Calculations on stannite-type CZTS with DFT-PBEsol yield a lowest zone-center optical phonon frequency (negative if imaginary) of 73.25 cm^-1. With PET-OMat-S (machine-learned potential), we obtain for Pt3RhCu2Al6 (I4mm) ((001) plane strained biaxially by -1%) a lowest zone-center optical phonon frequency (negative if imaginary) of 48.59 cm^-1. Calculations on PtAg3 (Pm-3m) with PET-OMAD-S (machine-learned potential) yield a lowest zone-center optical phonon frequency (negative if imaginary) of 113.1 cm^-1. With PET-OMat-S (machine-learned potential), we obtain for TaCu2Al (Fm-3m) a lowest zone-center optical phonon frequency (negative if imaginary) of 151.1 cm^-1. With DFT-PBEsol, we obtain for AuSbO4 (C2/c) a lowest zone-center optical phonon frequency (negative if imaginary) of 88.29 cm^-1, an average ε∞ of 4.743 and a directionally averaged long-wavelength refractive index of 2.178. Calculations on A-type Y2O3 (P-3m1) (+5.4% shear strain between [0001] and [11-20]) with r²SCAN+D3(BJ) yield a lowest zone-center optical phonon frequency (negative if imaginary) of 140.9 cm^-1, an average ε∞ of 4.122 and a directionally averaged long-wavelength refractive index of 2.030. When unstrained Y2O3 (Ia-3) is measured, the electronic permittivity is 3.64 and the refractive index is 1.92 (mean index). With DFT-PBEsol, we obtain for VPt2Al (Fm-3m) a lowest zone-center optical phonon frequency (negative if imaginary) of 44.82 cm^-1, a refractive index at 589 nm of 2.181 and an absorption index k at 193 nm of 2.138. With DFT-PBEsol, we obtain for L12 NbRh3 (ε_biax = -3% in the (111) plane, all other strains zero) a lowest zone-center optical phonon frequency (negative if imaginary) of 166.3 cm^-1. Calculations on Cu2ZnSiSeSTe2 (Cm) with MACE-MPA-0 (machine-learned potential) yield a lowest zone-center optical phonon frequency (negative if imaginary) of 57.84 cm^-1. With DFT-PBEsol, we obtain for Cd2OS (P3m1) a lowest zone-center optical phonon frequency (negative if imaginary) of 40.69 cm^-1. Calculations on HfCrSi2C4 (P3m1) with DFT (r2SCAN) yield a lowest zone-center optical phonon frequency (negative if imaginary) of 56.87 cm^-1. Calculations on CuCd2InSe4 (Cm) (-1% biaxial strain in the (010) plane) with SevenNet-0 (machine-learned potential) yield a lowest zone-center optical phonon frequency (negative if imaginary) of 30.22 cm^-1. Calculations on ordered Cd0.25Hg0.75Te (I-42m) (under an applied pressure of 1 GPa) with DFT (LDA) yield a lowest zone-center optical phonon frequency (negative if imaginary) of 18.12 cm^-1. Calculations on TiAuGa (F-43m) with PET-OMat-S (machine-learned potential) yield a lowest zone-center optical phonon frequency (negative if imaginary) of 177.7 cm^-1. Calculations on NiPtO3 (R-3) with CHGNet 0.3.0 (machine-learned potential) yield a lowest zone-center optical phonon frequency (negative if imaginary) of 123.3 cm^-1. With DFT (r2SCAN), we obtain for tin dioxide (C2/m) a lowest zone-center optical phonon frequency (negative if imaginary) of 128.9 cm^-1.